r²SCAN gives an O atom (bonded to 3 In and 1 Zn; 2.44 Å from the defect) at an O vacancy (charge 0; the missing O was bonded to 3 In and 1 Zn; nearest metals Zn at 1.6 Å, In at 2.1 Å, In at 2.3 Å, In at 2.8 Å and In at 2.9 Å) in amorphous mixed oxide of indium, gallium and zinc in the atomic proportions 5:1:6 (remark: not checked against measurements; a learned potential made the glass; with the core hole its sign may differ) a ΔE_B(O 1s, initial state) with respect to the pristine-film O average of 0.28 eV and an initial-state contribution to the O 1s binding energy shift, referenced to the same atom with no defect present of 0.26 eV. LAK on r2SCAN+rVV10 geometries gives 2H-WSe2 (P63/mmc) substitutionally doped with chlorine to 3.2×10²⁰ cm⁻³ (1% of the selenium sites) (ordered uncharged dopants in a bulk layered crystal, r2SCAN+rVV10-optimized lattice of the undoped material, spin-orbit effects ignored) (remark: the same calculation in HSE06 missed its lab check) a m*_opt (undoped host, rigid bands, same electron concentration) of 0.542 m_e and an unscreened plasma energy E_p for an equal density of conduction electrons in the frozen band structure of the undoped crystal of 0.906 eV. r2SCAN on HSE06 geometries gives the Be–vacancy complex (BeAl–VN) in AlN (charge +1, spin 1/2, about Cs symmetry, nucleus: Al with 3 N at 1.84 to 1.85 Å, with the most spin, mean of 2 alike) a ²⁷Al C_Q of 20.3 MHz and a net spin within the atom's Voronoi cell of 0.241 electrons. transition-state theory on HSE06-D3(BJ)//r2SCAN+rVV10 gives the ligand transfer F* + HBr → Br* + HF, which hands Br to a top In atom (originally bonded to 6 F) on (01-12) InF3 surface (surface unit cell of 1.17 nm²) (remark: r2SCAN+rVV10 missed its lab check on barriers) a log10 of the reaction rate per free site (s⁻¹) from the gas at 1 Torr and 250 °C of 4.6, a log10 of the reaction rate per free site (s⁻¹) from the gas at 1 Torr and 350 °C of 4.3, a log10(k/s⁻¹) from the adsorbed state at 150 °C of 11.3, a log10(k/s⁻¹) from the adsorbed state at 250 °C of 11.5 and a log10(k/s⁻¹) from the adsorbed state at 350 °C of 11.7. r²SCAN predicts that an O atom (bonded to 1 In and 2 Ga; 1.87 Å from the defect) at an O vacancy (charge +2; the missing O was bonded to 3 Ga; nearest metals Ga at 2.0 Å, Ga at 2.2 Å, Ga at 2.3 Å, Ga at 3.2 Å and In at 3.5 Å) in In-Ga-O in the amorphous phase (In:Ga at. ratio 1:1) (remark: such values missed their lab check; a learned potential made the glass) has a ¹⁷O NMR quadrupolar coupling parameter C_Q of 5.86 MHz and a quadrupole asymmetry parameter η of 0.52. GGA-PBEsol predicts that the tetragonal (P42/nmc) phase of Hf0.5Zr0.5O2 doped with Tb on 18.8% of cation sites, with 4.69% of the O sites vacant for charge compensation (unstressed, disorder represented by a single Hf13Zr13Tb6O61 quasirandom cell) (remark: not checked against measurements; the tetragonal cell is distorted, and is tetragonal only on average; nearer to cubic than to tetragonal) has a minimum pseudocubic lattice parameter of 5.126 Å, an intermediate pseudo-cubic cell parameter of 5.135 Å and a max(a_pc, b_pc, c_pc) of 5.136 Å. r2SCAN+rVV10 predicts that a free-standing (100) slab of polar orthorhombic (Pca21) Hf0.5Zr0.5O2 with 6 cation layers (polarization along c, layer-ordered Hf/Zr, 1×2 surface cell, clean faces, 1 Ba on Hf sites and 1 O vacancy per 51 Å², dopants in the surface cation layer on the side whose vacuum level was lower in the undoped film) (remark: not checked against measurements) has an average change in bond vectors upon doping, cation layer 1 counted from the side whose vacuum level is higher before doping of 0.01 Å, an average change in bond vectors upon doping, cation layer 2 counted from the side whose vacuum level is higher before doping of 0.01 Å, an average change in bond vectors upon doping, cation layer 3 counted from the side whose vacuum level is higher before doping of 0.02 Å, an average change in bond vectors upon doping, cation layer 4 counted from the side whose vacuum level is higher before doping of 0.06 Å, an average change in bond vectors upon doping, cation layer 5 counted from the side whose vacuum level is higher before doping of 0.25 Å and an average change in bond vectors upon doping, cation layer 6 counted from the side whose vacuum level is higher before doping of 0.69 Å. HSE06 (partly with r2SCAN force constants) + T-matrix and Boltzmann transport predicts that a Cl substitutional on C (ClC) in 4H-SiC (4H phase, C h-site, charge q = 0, 1 unpaired spin, isotropic average) (remark: the same calculation in r2SCAN missed its lab check; leaves out scattering by the defect's spin or reorientation; from a small supercell, whose images affect the defect strongly) has a defect concentration at which κ_latt(300 K) is 10% below its defect-free value of 4.7e+18 cm^-3 and a defect concentration at which κ_latt(300 K) is 50% below its defect-free value of 9.1e+19 cm^-3.